Simulation summary

L12 VRh3
functional: PBEsol
remark: not checked against measurements
ρ₀λ product (constant mean free path approximation): 9.03 ×10⁻¹⁶ Ω m²

MgNiGe (space group Pnma)
functional: PBEsol
remark: not checked against measurements
resistivity–mean free path product for transport along a, constant-λ approximation: 20.4 ×10⁻¹⁶ Ω m²
ρ₀λ product along b (constant mean free path approximation): 10.1 ×10⁻¹⁶ Ω m²
ρλ along the c axis at constant λ: 15.3 ×10⁻¹⁶ Ω m²
product of bulk resistivity and electron mean free path, averaged over current directions, with constant mean free path: 14.1 ×10⁻¹⁶ Ω m²

ZrCo3B2 (space group P6/mmm), r2SCAN-relaxed structure
functional: LAK
remark: the lattice has imaginary phonons at 295 K in one or more functionals
resistivity–mean free path product for transport along a, constant-λ approximation: 23.9 ×10⁻¹⁶ Ω m²
ρλ along the c axis at constant λ: 5.53 ×10⁻¹⁶ Ω m²
resistivity-mean free path product ρλ in the constant-λ approximation (from the orientationally averaged conductivity): 11.3 ×10⁻¹⁶ Ω m²

Li5Sn2 (space group R-3m), r2SCAN-relaxed structure
functional: PBEsol
resistivity–mean free path product for transport along a, constant-λ approximation: 23.7 ×10⁻¹⁶ Ω m²
ρλ along the c axis at constant λ: 24.2 ×10⁻¹⁶ Ω m²
resistivity-mean free path product ρλ in the constant-λ approximation (from the orientationally averaged conductivity): 23.9 ×10⁻¹⁶ Ω m²